a free-standing (001) film of 6 cation layers cut from polar orthorhombic (Pca21) Hf0.5Zr0.5O2, polar axis c, Hf and Zr in alternate planes, at -1.5% biaxial strain, bare, faces named by its polarization as cut / r2SCAN+rVV10 (remark: not checked against measurements; the film left that phase as it relaxed, and what it became depends on the search) / slab excess energy over the equally strained bulk, divided by the combined area of both faces 1.737 J m⁻² / ΔE vs. unstrained bulk m-phase (P21/c) 526.6 meV per cation / ΔE_vac (P+ surface minus P− surface) 0.00 eV
freestanding polar orthorhombic (Pmn2_1) HfO₂ (110) slab with 5 cation layers, 3.4 × 5.1 × 3.8 Å cell setting, bare surfaces, lateral lattice parameters relaxed, areas from the unrelaxed slab / r2SCAN+rVV10 (remark: not checked against measurements; the film left that phase as it relaxed, and what it became depends on the search) / slab energy in excess of the bulk crystal divided by the total area of both surfaces 1.381 J m⁻² / energy with respect to the bulk monoclinic (P21/c) phase 512.0 meV per cation / absolute vacuum-level difference between the two surfaces 0.00 eV